Simulation summary

crystal & system & method & remark & result \\
\hline
gas-phase reaction InHF2 → InHF + F & - & a collision-limit estimate on CCSD(T)//PBE0-D3(BJ) & not checked against measurements & log10 of an upper bound on the high-pressure rate constant in s⁻¹ (200 °C) -34.1; log10 of an upper bound on the high-pressure rate constant in s⁻¹ (300 °C) -25.2; log10 of an upper bound on the high-pressure rate constant in s⁻¹ (400 °C) -18.9 \\
gas-phase reaction ZrCl3(SMe) → ZrCl3 + SMe & - & a collision-limit estimate on ωB97M(2)//PBE0-D3(BJ) & not checked against measurements & log10 of an upper bound on the high-pressure rate constant in s⁻¹ (200 °C) -20.0; log10 of an upper bound on the high-pressure rate constant in s⁻¹ (300 °C) -13.3; log10 of an upper bound on the high-pressure rate constant in s⁻¹ (400 °C) -8.7 \\
gas-phase reaction AgI → Ag + I & - & a collision-limit estimate on PBE0-D3(BJ) & not checked against measurements & log10 of an upper bound on the high-pressure rate constant in s⁻¹ (200 °C) -11.0; log10 of an upper bound on the high-pressure rate constant in s⁻¹ (300 °C) -6.6; log10 of an upper bound on the high-pressure rate constant in s⁻¹ (400 °C) -3.5 \\
the gas-phase reaction Ag(mmp) → Ag + mmp & mmp: 1-methoxy-2-methyl-2-propoxo & a collision-limit estimate on ωB97M-V//PBE0-D3(BJ) & not checked against measurements & log10 of an upper bound on the high-pressure rate constant in s⁻¹ (200 °C) -7.2; log10 of an upper bound on the high-pressure rate constant in s⁻¹ (300 °C) -3.0; log10 of an upper bound on the high-pressure rate constant in s⁻¹ (400 °C) -0.1 \\
the gas-phase reaction Lu(OEt)3 → Lu(OEt)2 + OEt & - & a collision-limit estimate on r²SCAN-D4//PBE0-D3(BJ) & not checked against measurements & log10 of an upper bound on the high-pressure rate constant in s⁻¹ (200 °C) -28.2; log10 of an upper bound on the high-pressure rate constant in s⁻¹ (300 °C) -20.1; log10 of an upper bound on the high-pressure rate constant in s⁻¹ (400 °C) -14.4 \\
the gas-phase reaction [LiBr]2 → 2 LiBr & - & a collision-limit estimate on CCSD(T)//PBE0-D3(BJ) & not checked against measurements & log10 of an upper bound on the high-pressure rate constant in s⁻¹ (200 °C) -5.8; log10 of an upper bound on the high-pressure rate constant in s⁻¹ (300 °C) -2.0; log10 of an upper bound on the high-pressure rate constant in s⁻¹ (400 °C) 0.7 \\
gas-phase reaction Al(SH)3 → Al(SH)2 + SH & - & a collision-limit estimate on r²SCAN-D4//PBE0-D3(BJ) & not checked against measurements & log10 of an upper bound on the high-pressure rate constant in s⁻¹ (200 °C) -23.4; log10 of an upper bound on the high-pressure rate constant in s⁻¹ (300 °C) -16.2; log10 of an upper bound on the high-pressure rate constant in s⁻¹ (400 °C) -11.2 \\
gas-phase reaction [InMe2Br]2 → 2 InMe2Br & - & a collision-limit estimate on CCSD(T)//PBE0-D3(BJ) & not checked against measurements & log10 of an upper bound on the high-pressure rate constant in s⁻¹ (200 °C) 4.9; log10 of an upper bound on the high-pressure rate constant in s⁻¹ (300 °C) 7.4; log10 of an upper bound on the high-pressure rate constant in s⁻¹ (400 °C) 9.2 \\
gas-phase reaction TiCp(OMe)3 → TiCp(OMe)2 + OMe & - & a collision-limit estimate on ωB97M(2)//PBE0-D3(BJ) & not checked against measurements & log10 of an upper bound on the high-pressure rate constant in s⁻¹ (200 °C) -20.0; log10 of an upper bound on the high-pressure rate constant in s⁻¹ (300 °C) -13.2; log10 of an upper bound on the high-pressure rate constant in s⁻¹ (400 °C) -8.4 \\
gas-phase reaction SiF2Cl2 → SiFCl2 + F & - & a collision-limit estimate on ωB97M-V//PBE0-D3(BJ) & not checked against measurements & log10 of an upper bound on the high-pressure rate constant in s⁻¹ (200 °C) -54.7; log10 of an upper bound on the high-pressure rate constant in s⁻¹ (300 °C) -42.0; log10 of an upper bound on the high-pressure rate constant in s⁻¹ (400 °C) -33.1 \\
gas-phase reaction Ni(CO)3(NMe3) → Ni(CO)3 + NMe3 & - & a collision-limit estimate on PBE0-D3(BJ) & not checked against measurements; at the collision or kT/h limit & log10 of an upper bound on the high-pressure rate constant in s⁻¹ (400 °C) 13.1 \\
gas-phase reaction Zn(OMe)2 → Zn(OMe) + OMe & - & a collision-limit estimate on ωB97M-V//PBE0-D3(BJ) & not checked against measurements & log10 of an upper bound on the high-pressure rate constant in s⁻¹ (200 °C) -18.7; log10 of an upper bound on the high-pressure rate constant in s⁻¹ (300 °C) -12.2; log10 of an upper bound on the high-pressure rate constant in s⁻¹ (400 °C) -7.6 \\